- bilayer of MoSSe (S-Mo-Se from the bottom) on WSe2 midway between AbA BcB and AbA CaC stacking, stacking listed bottom to top, anions in uppercase, layers strained to a common in-plane lattice constant: optB86b-vdW (remark: not checked against measurements; sensitive to the choice of valence shells) stacking energy relative to AbA BcB 20.82 meV per unit cell, vertical distance between the nearest atomic planes of adjacent layers 3.204 Å
- bilayer of MoSSe (Se-Mo-S from the bottom) on MoSe2 midway between AbA BcB and AbA CaC stacking, stacking listed bottom to top, anions in uppercase, layers strained to a common in-plane lattice constant: RPA@PBEsol on r2SCAN+rVV10 geometries (remark: not checked against measurements; sensitive to the layer spacing, which this method didn't relax) stacking energy relative to AbA BcB 15.33 meV per unit cell
- parallel bilayer of H-MoTe2 in AbA AbA stacking, under -2% biaxial strain, stacking listed bottom to top, anions in uppercase: HSE06-D3(BJ) on r2SCAN+rVV10 geometries (remark: not checked against measurements; sensitive to the layer spacing, which this method didn't relax) stacking energy relative to AbA BcB 169.48 meV per unit cell
- AbA AbA-stacked WS2 bilayer at 0° twist, under +1% biaxial strain, stacking listed bottom to top, anions in uppercase: optB86b-vdW (remark: not checked against measurements; sensitive to the choice of valence shells) stacking energy relative to AbA BcB 68.39 meV per unit cell, vertical distance between the nearest atomic planes of adjacent layers 3.651 Å